DFT results

PET-OMAD-S (machine-learned potential) predicts that ZrNbV4 in F-43m (+1% uniaxial strain along [111], other dimensions held) has a min. optical phonon freq. at Γ (imag. as negative) of 130.0 cm-1.